Task: estimate the r2SCAN0 result for Rb3AuC4N4 (space group R3c) (on the lattice of K3AuC4N4).
Answer: calculated Eg (direct) 6.601 eV

Q: What does HSE06 give for AuNb3 (space group Pm-3n) (+1.5% biaxial strain in the (111) plane)?
A: The mean density of states in a window of roughly ±0.2 eV centred on EF is 1.235 states/eV per atom, the E_strain is 4.278 meV/atom and the average in-plane stress (tensile positive) is 2.983 GPa.

Q: What does r2SCAN give for In2IrLa (space group Cmcm)?
A: The mean density of states in a window of roughly ±0.4 eV centred on EF is 0.485 states/eV per atom.

Task: estimate the LDA result for GaBP2 (space group P3m1) (+3% biaxial strain in the (0001) plane, other dimensions held).
Answer: E_strain 22.57 meV/atom and average in-plane stress (tensile positive) 7.405 GPa

Q: What does GAM give for B5Al3P5As3 (space group P3m1)?
A: The heat of formation is 0.21 eV per atom.

Q: What does PET-MAD-S 1.6 (machine-learned potential) give for GaSc4Zn3 (space group R-3m)?
A: The Voigt–Reuss–Hill shear modulus is 41.93 GPa, the VRH Young's modulus is 105.6 GPa, the elastic stiffness constant C11 is 144.1 GPa, the elastic stiffness constant C12 is 46.35 GPa, the elastic stiffness constant C13 is 31.35 GPa and the elastic stiffness constant C33 is 150.8 GPa.

Q: What does PBEsol give for Sr3S2Te (space group P-3m1)?
A: The mean atomic volume is 29.5 Å³/atom.

Q: What does vdW-DF3-opt2 give for Al3Cu2NiTiY2 (space group Amm2)?
A: The mean atomic volume is 17.1 Å³/atom.

Task: estimate the r2SCANh result for NaRbS (space group P-6m2).
Answer: calculated Eg (direct) 2.916 eV

Task: estimate the PET-OMat-S (machine-learned potential) result for BLuPtRh2 (space group P4/mmm).
Answer: elastic stiffness constant C44 50.59 GPa, Poisson's ratio from the Hill-averaged bulk and shear moduli 0.327, aggregate compressional wave velocity VP 4.701 km s⁻¹, aggregate shear-wave velocity VS 2.384 km s⁻¹ and elastic-constant Debye temperature TD 324.0 K

Task: estimate the LDA result for CsHF (space group C2/m) (+0.75% uniaxial strain along [100]) (remark: doubtful: it relaxed to a cell whose proportions differ from the given one's by over 8%).
Answer: mean atomic volume 20.2 Å³/atom

Q: What does r2SCAN+D3(BJ)-ATM give for elpasolite AlH6K2Li (-0.8% biaxial strain in the (001) plane)?
A: The mean atomic volume is 11.4 Å³/atom.

Task: estimate the HSE06 result for NbCrMo (space group Imma).
Answer: mean atomic volume 15.2 Å³/atom

Task: estimate the PBEsol result for CaLa2Zn3 (space group P4/mmm).
Answer: bulk modulus B0 45 GPa

Task: estimate the rMS-RPBEl result for IrRhY2 (space group Fm-3m).
Answer: mean density of states in a window of roughly ±0.2 eV centred on EF 0.415 states/eV per atom and Fermi-surface average of vF 4.726 10⁵ m/s

Task: estimate the rSCAN result for CaPbTe2 (space group R-3m).
Answer: calculated bandgap energy 1.86 eV